Calculated properties

PBEsol run on SrRh₂Ga₂ (No. 129), (100) face, 6.5-Å-thick slab finished: surface energy γ = 1.3 J/m²
PBEsol run on Li2UN2 (P-3m1), C substituting for N, 1 in 18 finished: lattice parameter a = 3.460 Å, lattice parameter c = 5.471 Å, mean distance between the dopant and its 7 nearest neighbours = 2.274 Å, relative change in volume per atom = 0.487 %